Simulation summary

[r²SCAN] C dangling bond (backed by three C, a C on a Si site of the top layer) with As in place of the C near the interface of SiO2 on the polar faces of 4H-SiC (model 4), 1.1 Å from the SiO2/4H-SiC(0001) Si-face interface (interface 1), on the 4H-SiC side (remark: one site in one model; not checked against measurements): passivation reaction energy (negative if exothermic) exchanging atoms with grey As and graphite (Fermi level at mid-gap of 4H-SiC) = -2.44 eV